H-passivated Si(100)-2×1 surface made up of H–Si–Si–H dimers, gain peak (mostly the Si-H stretch of SiH bonded to Ru and three Si) in the infrared difference spectrum (after less before, reacting groups only, field normal to the surface, 20 cm-1 line width) of the step Si-H* + RuCp2 → Si-Ru(C5H5)* + CpH, 1.2 nm² cell; r2SCAN+rVV10 (remark: not checked against measurements; this method's intensities are noisy on Si and Ge, and weak ones by twofold or more; the product may have lower forms); increase in IIR per cell, reported as one line of the same peak amplitude: 13 km/mol
α-cristobalite SiO2(101) with a single-silanol density of 4.9 nm⁻², gain peak (mostly the O-H stretch of OH bonded to Hf) in the infrared difference spectrum (after less before, reacting groups only, field normal to the surface, 20 cm-1 line width) of the step O-HfCl3* + H2O → O-HfCl2(OH)* + HCl (earlier: HfCl4 binds at O-H and loses Cl as HCl), 1.6 nm² cell; r2SCAN+rVV10 (remark: not checked against measurements; the product may have lower forms); increase in IIR per cell, reported as one line of the same peak amplitude: 29 km/mol
β-Si3N4(0001) surface terminated with 6.0 NH2 and 6.0 NH per nm², gain peak (mostly the antisymmetric C-H stretch of CH3 bonded to N) in the infrared difference spectrum (after less before, reacting groups only, field normal to the surface, 20 cm-1 line width) of the step N-H* + SiMe2(NMe2)2 → N-SiMe(NMe2)2* + CH4, 1.5 nm² cell; r2SCAN+rVV10 (remark: not checked against measurements; the product may have lower forms); increase in IIR per cell, reported as one line of the same peak amplitude: 25 km/mol